Formula & Symmetry & System & measured & Method & Remark & Result \\
\hline
LaLuCO & R3m & +3% uniaxial strain along [0001] & - & SevenNet-0 (machine-learned potential) & - & volume per atom 16.8 A^3/atom \\
CdSn3O4 & P4mm & - & - & r2SCAN+rVV10 & without LO-TO splitting & highest-frequency Γ mode without LO–TO splitting 546 cm⁻¹ \\
CdHgTe$_{2}$ & P3m1 & +2% biaxial (0001) strain at constant perpendicular cell length & - & TPSS & - & energy relative to the unstrained structure 6.985 meV atom⁻¹; ⟨σ$_{∥}$⟩ (tension positive) 1.475 GPa \\
Al$_{2}$BiLaO$_{6}$ & P4$_{2}$/mcm & P = 12 GPa & - & GGA-PBEsol & - & reciprocal of the direction-averaged inverse hole effective mass 0.755 mₑ \\
Al$_{2}$PdSn$_{2}$ & P$\bar{3}$m1 & - & - & DFT-LDA & - & electronic density of states near the Fermi level (within about 0.2 eV) 0.419 states/eV per atom \\
Ba4Cd3Mn2As6 & Cmcm & - & - & GGA-PBE & - & ΔH$_{f}$ -0.63 eV per atom \\
O$_{2}$Ti & Fd$\bar{3}$m & +3% biaxial (001) strain at constant perpendicular cell length & - & rigid-ion Morse (force field) & - & energy relative to the unstrained structure 23.72 meV atom⁻¹; ⟨σ$_{∥}$⟩ (tension positive) 5.122 GPa \\
Al2AsSb & R3m & - & - & GGA-PBE & doubtful: it includes the strain energy of another functional's geometry & ΔH$_{f}$ -0.29 eV per atom \\
CSi & R$\bar{3}$m & uniaxial [11$\bar{2}$0] strain of -0.8% & - & GGA-PBE & - & energy relative to the unstrained structure 0.977 meV atom⁻¹; uniaxial stress (+ tensile, − compressive) -3.519 GPa \\
tetragonal perovskite O$_{3}$PbTi & - & - & static permittivity = 200 (ceramic, approximate) & GGA-PBEsol & doubtful & static dielectric constant ε$_{0}$ 77.6 \\
BrClN$_{2}$Ti$_{2}$ & Pmm2 & +1.5% biaxial (001) strain at constant perpendicular cell length & - & HSE06 hybrid DFT & - & theoretical minimum direct band gap 1.470 eV \\
FePdPt & P3m1 & - & - & EAM (force field) & not the ground state & bulk modulus 212 GPa \\